When Y2TaNb3Ge4 (C222, no. 21) is calculated with PET-OMAD-S (machine-learned potential), the formation energy is -0.64 eV per atom. We ran PET-OMat-S (machine-learned potential) on RuCo2NiPtAl5 (Amm2, no. 38) and found that its formation energy is -0.69 eV per atom. When RuAl3 (P42/mnm) is calculated with DFT (PBEsol), the formation energy is -0.46 eV per atom. When ordered ZnS0.5Te0.5 (R3m, no. 160) is calculated with SCAN (remark: doubtful: it includes the strain energy of another functional's geometry), the formation energy is -0.63 eV per atom. We ran MS1 on YAu2Ga2 (P4/nmm, no. 129) (remark: doubtful: it includes the strain energy of another functional's geometry) and found that its formation energy is -0.78 eV per atom. When TaNbMnRu3 (I4/mmm, no. 139) is calculated with MACE-MPA-0 (machine-learned potential), the formation energy is -0.24 eV per atom. We ran r2SCAN+D3(BJ) on Zn2Ga4Se5S3 (Pm) (remark: doubtful: it includes the strain energy of another functional's geometry) and found that its formation energy is -0.68 eV per atom. When Mn4NiAuN2 (P-6m2, no. 187) is calculated with SevenNet-0 (machine-learned potential), the formation energy is -0.13 eV per atom. We ran hybrid DFT (HSE06) on HfInSe2 (R3m, no. 160) (remark: doubtful: it includes the strain energy of another functional's geometry) and found that its formation energy is -1.05 eV per atom. When InLaSe3 (P21/m, no. 11) is calculated with DFT (r2SCAN), the formation energy is -1.45 eV per atom. When HfPt4S4Se6 (C2/m, no. 12) is calculated with PET-OMat-S (machine-learned potential) (remark: doubtful: it includes the strain energy of another functional's geometry), the formation energy is -0.60 eV per atom. When an atomically thin sheet of AsSeCl (P63mc, no. 186) (1-layer) is calculated with DFT-LDA, the formation energy is -0.43 eV per atom. When Li2RaSiS4 (I-42m, no. 121) is calculated with PET-MAD-S 1.6 (machine-learned potential), the formation energy is -1.54 eV per atom. We ran DFT (PBEsol) on Ir3Rh5 (P4/mmm) and found that its formation energy is -0.02 eV per atom. We ran DFT-LDA on YRu4As6P6 (R-3) (remark: doubtful: it includes the strain energy of another functional's geometry) and found that its formation energy is -0.57 eV per atom. When K2Sn3Te5 (C2/m, no. 12) is calculated with SevenNet-l3i5+D3(BJ) (machine-learned potential), the formation energy is -0.52 eV per atom. We ran r2SCAN+D3(BJ) on ZrNbSe4 (P2/m) and found that its formation energy is -1.23 eV per atom. We ran hybrid DFT (HSE06) on BaCa2ZnSe4 (Cmcm, no. 63) and found that its formation energy is -1.86 eV per atom. We ran DFT (r2SCAN) on MnPdNi6 (P-6m2) and found that its formation energy is -0.05 eV per atom. When GdCo2B2C (I4/mmm, no. 139) is calculated with DFT (PBEsol), the formation energy is -0.48 eV per atom. We ran GAM on Y2SnTe4 (C2/m, no. 12) (remark: doubtful: it includes the strain energy of another functional's geometry) and found that its formation energy is -0.71 eV per atom. When Rb2TlBr3 (Immm, no. 71) is calculated with PET-OMat-S (machine-learned potential), the formation energy is -1.58 eV per atom. When TiRuCoAl (F-43m, no. 216) is calculated with r2SCAN+rVV10, the formation energy is -0.75 eV per atom. We ran DFT (PBEsol) on CaRu2S4O2 (C2, no. 5) and found that its formation energy is -0.84 eV per atom. When zirconium germanate (I41/amd, no. 141) is calculated with MACE-MPA-0+D3(BJ) (machine-learned potential), the formation energy is -2.73 eV per atom. We ran DFT (PBEsol) on Sr2AgBi (Fm-3m, no. 225) and found that its formation energy is -0.64 eV per atom. We ran DFT (PBEsol) on barium bismuth oxyborate (C2/m, no. 12) and found that its formation energy is -2.26 eV per atom. We ran SevenNet-0 (machine-learned potential) on Cs3AuGe4 (Pmmn, no. 59) and found that its formation energy is -0.32 eV per atom. When PtSnS (Pca21, no. 29) is calculated with MS0 (remark: doubtful: it includes the strain energy of another functional's geometry), the formation energy is -0.58 eV per atom. We ran hybrid DFT (HSE06) on Ge2Si (P21) and found that its formation energy is 0.18 eV per atom. When an atomically thin sheet of TaVMo2O11 (R3m, no. 160) (1-layer) is calculated with rev-vdW-DF2, the formation energy is -2.30 eV per atom. When Ta2CrSe4Te2 (P3m1) is calculated with SCAN+rVV10 (remark: not the ground state; doubtful: it includes the strain energy of another functional's geometry), the formation energy is -0.51 eV per atom.